First-principles data

Calculations on L12 PtNi₃ [Pm-3m] (under +3.6% shear between [110] and [001]) with MVS yield a net moment of 0.7 μB per atom. Measurements on unstrained PtNi3 (Cu3Au type (L1_2), ordered, Pm-3m) find a saturation moment per atom of 0.38 μB (annealed, ordered; extrapolated to 0 K).
Calculations on LaCrO₄ [C2/c] (in the LaMoO₄ lattice) with vdW-DF2 yield a net moment of 0.2 μB per atom.
With DFT (r2SCAN), we obtain for TiCo₅Pt₄ [P4/mmm] a net moment of 1.0 μB per atom.
Calculations on Sn₂Cr₃Te₈ [C2/m] with DFT (PBEsol) yield a net moment of 0.6 μB per atom.
Calculations on Ca₂OsBiO₆ [R-3] ((0001) plane strained biaxially by -3%, remaining dimensions unchanged) with HSE12 yield a net moment of 0.3 μB per atom.
With DFT (PBEsol), we obtain for TbPdC2 [Amm2] a net moment of 1.4 μB per atom.
Calculations on UPtSn [P-62m] (uniaxial strain ∥ [1-100]: +0.5%) with DFT (PBEsol) yield a net moment of 0.9 μB per atom.
Calculations on HfNbCrN₃ [C2/m] with HSE12s (remark: not the ground state) yield a net moment of 0.5 μB per atom.
With mTASK, we obtain for Eu₃SnSeTe₃ [R3m] a net moment of 2.6 μB per atom.
With hybrid DFT (HSE06), we obtain for BaSrFe2O6 [P4/mmm] (spins parallel) a net moment of 0.8 μB per atom.
Calculations on Fe₆PtPdNi₂ [P4mm] with DFT (r2SCAN) yield a net moment of 2.0 μB per atom.
With PBEsol+SOC, we obtain for NdPd₂Pb₂ [I4/mmm] (remark: not the ground state) a net moment of 0.7 μB per atom.
With DFT (PBEsol), we obtain for Mo₂V₂FeCoGa₂ [P-4m2] (in the Mo₂Mn₂FeCoGa₂ lattice) a net moment of 0.4 μB per atom.
Calculations on FeRh₂Ge [I4/mmm] (moments aligned in the same direction) with DFT (PBEsol) yield a net moment of 0.9 μB per atom. As measured, FeRh2Ge (phase not stated) has a saturation moment per atom of 0.547 μB (77 K, in 3 kOe).
Calculations on HfMn₃Zn₈ [P3m1] with DFT (r2SCAN) yield a net moment of 0.8 μB per atom.
Calculations on LaMn2GeSi [I4mm] (+1.5% biaxial strain in the (001) plane) with MS-PBEl yield a net moment of 0.9 μB per atom.
With DFT (r2SCAN), we obtain for WFeRu₆ [P4/mmm] (under +3.38% shear between [001] and [110]) (remark: not the ground state) a net moment of 0.0 μB per atom.
Calculations on Fe₄CoPb₂ [R-3m] with BEEF-vdW yield a net moment of 1.5 μB per atom.
Calculations on NpB₂C [R-3m] with DFT (LDA) yield a net moment of 0.7 μB per atom.
Calculations on TlFeH₆ [R-3] with DFT (LDA) (remark: not the ground state) yield a net moment of 0.2 μB per atom.
With DFT (r2SCAN), we obtain for PuIr3B2 [P6/mmm] a net moment of 0.9 μB per atom.
Calculations on FeCuGa2 [P4/mmm] (-1.2% uniaxial strain along [001]) with DFT (LDA) (remark: doubtful: it relaxed to a cell whose proportions differ from the given one's by over 8%) yield a net moment of 0.0 μB per atom.
With DFT (r2SCAN), we obtain for CrTiF₅ [Immm] a net moment of 0.7 μB per atom. Experiment gives CrTiF5 (C2/c) a saturation moment per atom of 0.254 μB (spontaneous, extrapolated to 0 K).
With revM06, we obtain for BaLa₂FeS₅ [I4/mcm] (AFM stacking of FM (101) layers) a net moment of 0.0 μB per atom.